* a Ge vacancy near the interface of SiO2 on relaxed Si0.25Ge0.75(001), 2.1 Å into the Si0.25Ge0.75 from interface 2, at a site bonded to 2 Ge + 2 Si, Fermi level at the VBM of Si0.25Ge0.75, against Ge: HSE06 (remark: one site in one model; not converged with the cell's size; not checked against measurements) formation energy for a defect charge of +1 3.04 eV, formation energy for a defect charge of 0 2.77 eV
* threefold-coordinated Ga with a dangling bond, bonded to two As and one O, near the interface of Al₂O₃ on the cation-terminated In₀.₅Ga₀.₅As(001) surface, 0.5 Å into the In0.5Ga0.5As from interface 2, the lower cation-terminated (001) face of In0.5Ga0.5As against Al2O3, total charge 0, reaction: among the atoms of Ga-H + H′2, a step that breaks In-H and H-H and forms Ga-H, In-O and H-H: r2SCAN + transition-state theory with a kT/h prefactor (remark: one path at one site in one model; a more direct path may be much lower; the reactants have a lower arrangement; not checked against measurements) decadic logarithm of the forward rate constant in 1/s, corrected for zero-point energy, at 125 °C 10.0, decadic logarithm of the forward rate constant in 1/s, corrected for zero-point energy, at 400 °C 11.4
* single gallium atom on the clean, distorted (100) face of cubic TaN: transition-state theory on r2SCAN+rVV10 with rev-vdW-DF2's prefactor (remark: this method missed its lab check on barriers; the slab's magnetism may be an artefact; a soft, vacancy-free slab, unlike the real crystal) k_hop,2 per path, second-easiest direction (T = 25 °C) 540 s⁻¹, k_hop,2 per path, second-easiest direction (T = 100 °C) 44000 s⁻¹, k_hop,2 per path, second-easiest direction (T = 250 °C) 6.6e+06 s⁻¹, k_hop,2 per path, second-easiest direction (T = 400 °C) 1.1e+08 s⁻¹
* sinoite (Si₂N₂O), C replacing N next to C replacing N, charge 0, spin 1, about C1 symmetry, nucleus: Si with 1 O at 1.62 Å, 1 N at 1.72 Å and 2 C at 1.81 to 1.82 Å, 1.82 Å from the atom with the most spin: DD-PBE0 on HSE06 geometries (remark: the isotropic part lacks core polarization) isotropic hyperfine constant a(²⁹Si) 32.9 MHz, ²⁹Si dipolar hyperfine coupling T (A∥ = a_iso + 2T) -1.12 MHz